Computed values

With r2SCAN on HSE06 geometries, we obtain for silicon incorporated on the nitrogen sublattice in wurtzite gallium nitride (charge 0, spin 1/2, about C1 symmetry, nucleus: N with 4 Ga at 1.93 to 1.97 Å, 3.26 Å from the atom with the most spin) a ¹⁴N nuclear quadrupole coupling constant of 0.34 MHz and a local spin population from Voronoi analysis of 0.074 electrons.
With r2SCAN on HSE06 geometries, we obtain for antimony incorporated on the nitrogen sublattice in β-silicon nitride (charge -1, spin 1/2, on the N site with 3 Si at a mean 1.74 Å, about Cs symmetry, nucleus: N with 3 Si at 1.68 to 1.83 Å, 1.83 Å from the atom with the most spin, mean of 2 alike) (remark: this charge is never the stable one) a ¹⁴N nuclear quadrupole coupling constant of -1.85 MHz and a local spin population from Voronoi analysis of 0.098 electrons.
With r2SCAN on HSE06 geometries, we obtain for a vacancy of N in Si2N2O (Cmc21) (charge +2, spin 1/2, about C1 symmetry, nucleus: N with 3 Si at 1.69 to 1.74 Å, 1.69 Å from the atom with the most spin) (remark: this charge is never the stable one) a ¹⁴N nuclear quadrupole coupling constant of -2.11 MHz and a local spin population from Voronoi analysis of 0.054 electrons.
With r2SCAN on HSE06 geometries, we obtain for germanium incorporated on the aluminum sublattice in wurtzite aluminum nitride (charge 0, spin 1/2, about Cs symmetry, nucleus: N with 3 Al at 1.86 to 1.90 Å and 1 Ge at 1.99 Å, 1.99 Å from the atom with the most spin, mean of 2 alike) (remark: this charge is never the stable one) a ¹⁴N nuclear quadrupole coupling constant of 1.45 MHz and a local spin population from Voronoi analysis of 0.154 electrons.